ωB97M-V/SMD//B3LYP-D4 predicts that Si-Si bond breaking in SiH2-Si by HF/H3O⁺ in water, edge site, ten-atom Si cage with H termination, (100)-face cluster model (with 3 extra waters treated explicitly, 1 mol L⁻¹ preassembled etchant, direct pathway involving no adduct) (remark: this method missed its lab check; the change with temperature is unreliable) has a ΔG‡ at 80 °C (maximum rise in G from the reactants or any prior minimum) of 139.2 kJ/mol and a log10 of the Eyring rate constant per bond (s⁻¹) at 80 °C and 1 M preassociated etchant of -7.7.

ωB97M-V/SMD//B3LYP-D4 gives the aqueous cleavage of the Ti-O bond of TiF3-OSi(OH)3 (a cluster model of a silicate of Ti) by HF with H3O⁺ (3 further explicit waters, etchant at 1 mol/L, its parts already together, a path on which the metal first binds the new group) (remark: this method missed its lab check; the change with temperature is unreliable; the metal has fewer neighbors than in many solids, so may react far more easily than its film; the metal may hold too few waters; ωB97M-V's barriers on metals are below measured ones; forms with a further bridge, which can be much lower, were left out) a ΔG‡ at 80 °C (maximum rise in G from the reactants or any prior minimum) of 37.1 kJ/mol and a log10 of the Eyring rate constant per bond (s⁻¹) at 80 °C and 1 M preassociated etchant of 7.4.

ωB97M-V/SMD//B3LYP-D4 gives the Zn(OH)(H2O)2-OSn(OH)3 + HF2⁻ reaction in water (Zn-O cleavage, cluster model of In, Ga, Zn or Sn oxide, e.g. IGZO, ITO) (with 3 extra explicit water molecules and 1 M etchant, route where the new group first attaches to the metal) (remark: this method missed its lab check; the change with temperature is unreliable; the metal has fewer neighbors than in many solids, so may react far more easily than its film; the metal may hold too few waters; ωB97M-V's barriers on metals are below measured ones; forms with a further bridge, which can be much lower, were left out) a ΔG‡ at 80 °C (maximum rise in G from the reactants or any prior minimum) of 40.9 kJ/mol and a decadic logarithm of the Eyring–Polanyi rate per bond in s⁻¹ at 80 °C with etchant at 1 mol dm⁻³ of 6.8.

ωB97M-V/SMD//B3LYP-D4 predicts that the aqueous cleavage of the Si-O bond of SiF3-OAl(OH)3⁻ (a cluster model of a silicate of Al) by H3PO4 (3 further explicit waters, etchant at 1 mol/L, associative path) (remark: this method missed its lab check; the change with temperature is unreliable; the metal has fewer neighbors than in many solids, so may react far more easily than its film; the metal may hold too few waters; forms with a further bridge, which can be much lower, were left out) has a ΔG‡ at 80 °C (maximum rise in G from the reactants or any prior minimum) of 41.8 kJ/mol, a decadic logarithm of the Eyring–Polanyi rate per bond in s⁻¹ at 80 °C with etchant at 1 mol dm⁻³ of 6.7, a ΔG‡ at 160 °C (maximum rise in G from the reactants or any prior minimum) of 62.3 kJ/mol and a decadic logarithm of the Eyring–Polanyi rate per bond in s⁻¹ at 160 °C with etchant at 1 mol dm⁻³ of 5.4.

ωB97M-V/SMD//B3LYP-D4 gives the cleavage of the Si-N bond in Si(NHSiH3)(NH2)2-NHSiH3 (Si3N4 cluster model) by aqueous HF in the presence of HCl (explicit solvation by 3 extra waters, 1 molar etchant in preassociated form, associative channel) (remark: this method missed its lab check; the change with temperature is unreliable; probably overstates the barrier, as another protonated group would leave first; ωB97M-V's Si-N barriers are far below those from measured etch rates) a ΔG‡ at 80 °C (maximum rise in G from the reactants or any prior minimum) of 59.3 kJ/mol and a log10 of the Eyring rate constant per bond (s⁻¹) at 80 °C and 1 M preassociated etchant of 4.1.

ωB97M-V/SMD//B3LYP-D4 gives the aqueous oxidation of the Ge-Si bond of GeH2F-SiH3 (a cluster model of SiGe) by peracetic acid (3 further explicit waters, etchant at 1 mol/L, multistep oxidation) (remark: this method missed its lab check; the change with temperature is unreliable; ωB97M-V's barriers for Ge and SiGe are far above those from measured etch rates) a ΔG‡ at 80 °C (maximum rise in G from the reactants or any prior minimum) of 101.9 kJ/mol and a decadic logarithm of the Eyring–Polanyi rate per bond in s⁻¹ at 80 °C with etchant at 1 mol dm⁻³ of -2.2.

ωB97M-V/SMD//B3LYP-D4 predicts that the aqueous oxidation of the Ge-Si bond of GeH(SiH3)(OH)-SiH3 (a cluster model of SiGe) by H2O2 with HCl (3 further explicit waters, etchant at 1 mol/L, its parts already together, multistep oxidation) (remark: this method missed its lab check; the change with temperature is unreliable; ωB97M-V's barriers for Ge and SiGe are far above those from measured etch rates) has a ΔG‡ at 80 °C (maximum rise in G from the reactants or any prior minimum) of 99.7 kJ/mol and a log10 of the Eyring rate constant per bond (s⁻¹) at 80 °C and 1 M preassociated etchant of -1.9.

ωB97M-V/SMD//B3LYP-D4 predicts that the aqueous cleavage of the Si-H bond of Si(SiH3)2(OH)-H (a cluster model of silicon) by OH⁻ with N(CH3)4⁺ (3 further explicit waters, etchant at 1 mol/L, its parts already together, associative path) (remark: this method missed its lab check; the change with temperature is unreliable; rough, as its top isn't a saddle) has a ΔG‡ at 80 °C (maximum rise in G from the reactants or any prior minimum) of 60.6 kJ/mol and a log10 of the Eyring rate constant per bond (s⁻¹) at 80 °C and 1 M preassociated etchant of 3.9.

ωB97M-V/SMD//B3LYP-D4 gives the aqueous cleavage of the Si-Si bond of SiH2(OH)-Si(SiH3)2GeH3 (a cluster model of SiGe) by HF2⁻ (3 further explicit waters, etchant at 1 mol/L, associative path) (remark: this method missed its lab check; the change with temperature is unreliable; rough, as its top isn't a saddle) a ΔG‡ at 80 °C (maximum rise in G from the reactants or any prior minimum) of 65.3 kJ/mol and a decadic logarithm of the Eyring–Polanyi rate per bond in s⁻¹ at 80 °C with etchant at 1 mol dm⁻³ of 3.2.

ωB97M-V/SMD//B3LYP-D4 predicts that acid hydrolysis of the Sc–O bond in the Sc2O3 cluster model Sc(OH)2(H2O)-OSc(OH)2(H2O) by aqueous H3O⁺ (1 M etchant, +3 explicit H2O, hydrolytic cleavage) (remark: this method missed its lab check; the change with temperature is unreliable; the metal has fewer neighbors than in many solids, so may react far more easily than its film; the metal may hold too few waters; ωB97M-V's barriers on metals are below measured ones; forms with a further bridge, which can be much lower, were left out) has a ΔG‡ at 80 °C (maximum rise in G from the reactants or any prior minimum) of 51.6 kJ/mol, a decadic logarithm of the Eyring–Polanyi rate per bond in s⁻¹ at 80 °C with etchant at 1 mol dm⁻³ of 5.2, a ΔG‡ at 160 °C (maximum rise in G from the reactants or any prior minimum) of 54.3 kJ/mol and a decadic logarithm of the Eyring–Polanyi rate per bond in s⁻¹ at 160 °C with etchant at 1 mol dm⁻³ of 6.4.

ωB97M-V/SMD//B3LYP-D4 gives NH3-assisted aqueous H2O2 oxidation of Si-H in the Si(OSiH3)(SiH3)2-H model cluster of native silicon oxide (stepwise oxidation by 1 molar preassociated etchant with 3 added explicit waters) (remark: this method missed its lab check; the change with temperature is unreliable; probably too high, as this functional overestimates saddles with a long O-O bond) a ΔG‡ at 80 °C (maximum rise in G from the reactants or any prior minimum) of 93.5 kJ/mol and a log10 of the Eyring rate constant per bond (s⁻¹) at 80 °C and 1 M preassociated etchant of -1.0.

ωB97M-V/SMD//B3LYP-D4 predicts that breaking of the zirconium-oxygen (Zr-O) bond of the ZrO2 model cluster Zr(OH)3-OZr(OH)3 by ethanedioic acid in water (with 3 extra explicit water molecules and 1 M etchant, route where the new group first attaches to the metal) (remark: this method missed its lab check; the change with temperature is unreliable; the metal has fewer neighbors than in many solids, so may react far more easily than its film; the metal may hold too few waters; ωB97M-V's barriers on metals are below measured ones; forms with a further bridge, which can be much lower, were left out) has a Gibbs free energy of activation ΔG‡ at 80 °C for the greatest climb from the reactants or any previously reached minimum (whether or not on the path) of 51.6 kJ/mol and a decadic logarithm of the Eyring–Polanyi rate per bond in s⁻¹ at 80 °C with etchant at 1 mol dm⁻³ of 5.2.